Simulation summary

| Compound | Space group | Case | Functional | Remark | Result | measured |
|---|---|---|---|---|---|---|
| Pt2Cu3 (10-11) | R-3m, No. 166 | 9.2 Å thick | DFT-PBE | - | density of states within about 0.2 eV of the Fermi level 0.681 states/eV per atom | - |
| AuCuSn2 | P3m1, No. 156 | - | DFT-PBEsol | - | energy of formation -0.16 eV per atom | - |
| WMoS2Se2 | Pm, No. 6 | substitutional phosphorus on the sulfur site (site 2 of 4), 25% P doping | DFT-PBEsol | - | theoretical gap between filled and empty levels 0.000 eV | - |
| B2 CoFe (110) | Pm-3m, No. 221 | 4.0 Å thick | MEAM (force field) | - | surface energy 2.38 J/m² | - |
| Li2AgAlN2 | Pmn21 | (100) surface, 8.0 Å film | DFT (LDA) | doubtful: the cells may differ in a second way, such as a distortion that only some of them made, so their differences needn't come from the stated change | theoretical band gap 1.17 eV | - |
| Mg2SSe | I-4m2 | Cl substituting for S, 1 in 8 | DFT-PBE | - | substitution energy 1.51 eV | - |
| La2YScO6 (010) | Cm, No. 8 | 7.5 Å thick | DFT (LDA) | - | surface energy 1.05 J/m² | - |
| double perovskite Ba2MgWO6 | Fm-3m, No. 225 | neutral interstitial hydrogen atom, periodic cell with 30 atoms | BLYP | doubtful | net spin moment of the cell 0.215 μB; largest spin moment on one atom 0.108 μB | - |
| Mo2Co2Ni | I4/mmm, No. 139 | - | DFT (LDA) | - | density of states within about 0.2 eV of the Fermi level 1.222 states/eV per atom; spin polarisation near the Fermi level -46.86 %; largest spin moment on one atom 0.890 μB | - |
| ordered Sn1.5Si1.5N4 | Pm, No. 6 | substitutional bismuth on the silicon site (site 2 of 3), 1 in every 6 substituted | r2SCAN+D3(BJ) | - | theoretical gap between filled and empty levels 0.000 eV | - |
| CrB-type NiB (001) | - | 8.9 Å thick | DFT-PBEsol | - | mean distance to the nearest neighbour 1.927 Å; distance between the film's outermost nuclei 7.327 Å; shortest distance between two atoms 1.786 Å | - |
| ordered As2S1.5Se1.5 | - | neutral sulfur vacancy defect (site 2 of 3) in a sheet, periodic cell with 30 atoms | DFT-PBE | doubtful | ionization potential 5.05 eV | - |
| CsHClF | Ima2, No. 46 | - | SevenNet-l3i5 (machine-learned potential) | - | volume 26.6 Å³ per atom | - |
| PtNiAl2 (100) | Pmn21, No. 31 | 8.2 Å thick | DFT-PBEsol | - | surface energy 1.84 J/m² | - |
| Pd2Au3Ag (100) | C2/m, No. 12 | 11.6 Å thick | PET-OMAD-S (machine-learned potential) | - | surface energy 1.15 J/m² | - |
| Ti3Ta3Al2C4 | P-3m1 | neutral Ti interstitial, 48-atom cell, from the pure elements | DFT-PBEsol | doubtful | defect formation energy 3.05 eV | - |
| corundum-type Ti2O3 | R-3c | (0001) surface, 4.7 Å film | DFT (LDA) | - | work function 3.61 eV | Ti2O3 (R-3c): work function 3.9 eV (single crystal, (10-12) face, UHV cleaved) |
| fluorite-type CoSi2 | Fm-3m, No. 225 | neutral cobalt vacancy defect, periodic cell with 24 atoms | WC | - | density of states within about 0.4 eV of the Fermi level 0.356 states/eV per atom | - |
| LaAlO3 | I4/mcm | (100) surface, 10.8 Å film | DFT-PBE | - | ionization potential 6.13 eV | - |
| ordered Mg0.5Zn0.5O | P3m1, No. 156 | neutral magnesium vacancy defect, (0001)-oriented, in-plane biaxial strain of +2%, supercell size 36 atoms | DFT-PBEsol | - | mean outward shift of the defect site's first shell of neighbours 0.273 Å; largest shift of a host atom 0.438 Å | - |
| ordered Sn0.125Si0.1875Ge0.6875 | Pm, No. 6 | - | SevenNet-l3i5 (machine-learned potential) | - | shear modulus (Hill average) 26.35 GPa; Young's modulus (Hill average) 68.64 GPa; highest zone-centre vibration of the computed cell 335.3 cm⁻¹; energy of mixing from Sn5Ge11 and Si5Ge11 in the Pm structure 27.98 meV/atom; Poisson's ratio (Hill average) 0.302; Vickers hardness (empirical estimate) 3.979 GPa | - |
| TiMoC | P3m1 | - | DFT-PBE | doubtful: it includes the strain energy of another functional's geometry | energy of formation -0.49 eV per atom | - |
| O3-NaCoO2 (11-20) | R-3m, No. 166 | 4.3 Å thick | DFT-PBEsol | - | work function 3.46 eV | - |
| PdTaNbS6 | - | 2D slab | DFT-PBE | - | work function 5.56 eV | - |